First-principles data

clean ruthenium (0001) surface, ordered monolayer of the phosphonic acid C12H11O3P (R-PO(OH)2 → RPO3H* + ½ H2, R = biphenyl-4-yl), molecular coverage 3.17 nm⁻², 1 per periodic cell by optB88-vdW on rev-vdW-DF2 geometries (remark: this kind of calculation missed its lab check; such changes were mostly too negative; noisy by about 0.05 eV) => change in work function on coating -1.49 eV